{"formula": "TaF₃Br", "sg": "C2/m", "xc": "r2SCAN+D3(BJ)", "formation energy [eV per atom]": -2.8}
{"formula": "InGaWO₆", "sg": "P3̄1c", "xc": "vdW-DF-cx", "remark": "doubtful: it includes the strain energy of another functional's geometry", "formation energy [eV per atom]": -2.1}
{"formula": "CaSnTeO₆", "sg": "P312", "xc": "MACE-MPA-0 (machine-learned potential)", "formation energy [eV per atom]": -2.0}
{"formula": "Au6Si", "sg": "R-3m", "xc": "r2SCAN+rVV10", "formation energy [eV per atom]": 0.1}
{"formula": "Na₃CrO₄", "sg": "I4̄2m", "xc": "TM", "remark": "doubtful: it includes the strain energy of another functional's geometry", "formation energy [eV per atom]": -1.8}
{"formula": "RbGeCl₃", "sg": "Amm2", "xc": "LDA", "remark": "doubtful: it includes the strain energy of another functional's geometry", "formation energy [eV per atom]": -1.5}
{"formula": "Ca₂ZnO₃", "sg": "P3̄m1", "xc": "r²SCAN", "formation energy [eV per atom]": -2.6}
{"formula": "CaScMg₄Cu₄", "sg": "P1̄", "xc": "MS-PBEl", "remark": "doubtful: it includes the strain energy of another functional's geometry", "formation energy [eV per atom]": -0.1}
{"formula": "Sc₂SnN₃", "sg": "P3̄m1", "xc": "LAK", "remark": "doubtful: it includes the strain energy of another functional's geometry", "formation energy [eV per atom]": -1.1}
{"formula": "AuAg", "sg": "P2₁/m", "xc": "RPA@r2SCAN", "remark": "doubtful: it includes the strain energy of another functional's geometry", "formation energy [eV per atom]": -0.1, "experiment": "Ag0.5Au0.5 (alloy, Fm-3m): formation enthalpy = -0.95 kcal/mol (solid solution)"}
{"formula": "WNi3", "sg": "P63/mmc", "xc": "MS1", "remark": "doubtful: it includes the strain energy of another functional's geometry", "formation energy [eV per atom]": 0.0}
{"formula": "Hf₅Al₂N₃", "sg": "R3̄m", "xc": "GGA-PBEsol", "formation energy [eV per atom]": -1.3}